DFT results

amorphous InGaZnO4 of low density (4.75 g/cm³), In atom (bonded to 4 O at 2.01 to 2.12 Å), defect-free, quenched sample 6
functional: LAK on r²SCAN geometries
remark: such values missed their lab check, which had only other elements; a learned potential made the glass; the sign means little, as η is near 1
indium-115 quadrupolar coupling C_Q: 286 MHz